Computed values

rutile TiO2 with 1 Be for Ti and 1 W for Ti in 8 formula units, lowest arrangement found, stress-free, space group P1, the ideal rutile cell's axes a ≤ b | PBEsol on r2SCAN+rVV10 geometries (remark: not checked against measurements; the rutile cell is partly reconstructed) | a-axis Born effective charge averaged over the Be atoms: 2.25 e | mean Born charge of beryllium in the b direction: 1.83 e | average Born effective charge of Be along the c axis: 2.70 e | a-axis Born effective charge averaged over the O atoms: -2.75 e | mean Born charge of oxygen in the b direction: -2.78 e | average Born effective charge of O along the c axis: -3.00 e
B1 MgO with 4 substitutional Be on the Mg sublattice per 16-formula-unit supercell, one quasi-random cell, (111) film clamped to the lattice of NbN, space group P1, pseudocubic axes a ≤ b ≤ c | PBEsol on r2SCAN+rVV10 geometries (remark: not checked against measurements; the rock-salt cell is probably only metastable; the rock-salt cell is far from its ideal form; for one orientation of the dopants) | a-axis Born effective charge averaged over the Be atoms: 1.80 e | mean Born charge of beryllium in the b direction: 1.88 e | average Born effective charge of Be along the c axis: 1.75 e | a-axis Born effective charge averaged over the Mg atoms: 1.82 e | mean Born charge of magnesium in the b direction: 1.80 e | average Born effective charge of Mg along the c axis: 2.02 e
rutile TiO2 supercell (8 formula units) containing 1 oxygen vacancy and 1 Be substituting for Ti, most stable configuration found, cell and ions fully relaxed, P1 symmetry, ideal rutile axes (a ≤ b) | PBEsol on r2SCAN+rVV10 geometries (remark: not checked against measurements) | a-axis Born effective charge averaged over the Be atoms: 2.31 e | mean Born charge of beryllium in the b direction: 1.69 e | average Born effective charge of Be along the c axis: 2.61 e | a-axis Born effective charge averaged over the Ti atoms: 5.39 e | mean Born charge of titanium in the b direction: 5.38 e | average Born effective charge of Ti along the c axis: 6.28 e
beryllium- and tantalum-doped TiO2 anatase (1 Be and 2 Ta in place of titanium in 8 formula units), most stable arrangement identified, P1 cell fully relaxed at 0 GPa, ideal anatase axis convention with a ≤ b | PBEsol on r2SCAN+rVV10 geometries (remark: not checked against measurements) | a-axis Born effective charge averaged over the Be atoms: 2.58 e | mean Born charge of beryllium in the b direction: 2.09 e | average Born effective charge of Be along the c axis: 2.29 e | a-axis Born effective charge averaged over the O atoms: -2.94 e | mean Born charge of oxygen in the b direction: -3.03 e | average Born effective charge of O along the c axis: -2.64 e
B1 MgO with 2 substitutional Be on the Mg sublattice per 16-formula-unit supercell, one quasi-random cell, (001) film clamped to the lattice of TiN, space group P1, pseudocubic axes a ≤ b | PBEsol on r2SCAN+rVV10 geometries (remark: not checked against measurements) | a-axis Born effective charge averaged over the Be atoms: 1.90 e | mean Born charge of beryllium in the b direction: 1.93 e | average Born effective charge of Be along the c axis: 1.92 e | a-axis Born effective charge averaged over the Mg atoms: 1.98 e | mean Born charge of magnesium in the b direction: 1.98 e | average Born effective charge of Mg along the c axis: 1.96 e